| Crystal | System | Theory | Remark | Bond dissociation energy at 0 K [eV] |
|---|---|---|---|---|
| gas-phase dissociation ZrCl4(NCMe) → ZrCl3(NCMe) + Cl | NCMe: acetonitrile | CCSD(T)//ωB97X-D3(BJ) | not checked against measurements | 4.56 |
| the gas-phase dissociation NiMe2(cod) → NiMe2 + cod | cod: 1,5-cyclooctadiene | PBE0-D3(BJ)//ωB97X-D3(BJ) | not checked against measurements; a ground state's spin is unsure | 1.43 |
| gas-phase dissociation PtMe3(NH2) → PtMe3 + NH2 | - | CCSD(T)//ωB97X-D3(BJ) | not checked against measurements | 2.66 |
| gas-phase dissociation Pd(OH)(hfac) → Pd(hfac) + OH | hfac: hexafluoroacetylacetonato | ωB97M-V//ωB97X-D3(BJ) | not checked against measurements | 2.23 |
| the gas-phase dissociation Ru(NH2)(hfac)(CO)2 → Ru(NH2)(CO)2 + hfac | hfac: hexafluoroacetylacetonato | r2SCAN-D4//ωB97X-D3(BJ) | not checked against measurements | 3.70 |
| gas-phase dissociation Sc(SMe)3 → Sc(SMe)2 + SMe | - | r2SCAN-D4//ωB97X-D3(BJ) | not checked against measurements | 3.77 |
| gas-phase dissociation NbCl5(SMe2) → NbCl5 + Me2S | - | ωB97M-V//ωB97X-D3(BJ) | not checked against measurements | 0.86 |
| gas-phase dissociation Se(NEt2)(OH) → Se(OH) + NEt2 | - | B2GP-PLYP-D3(BJ)//ωB97X-D3(BJ) | not checked against measurements | 2.24 |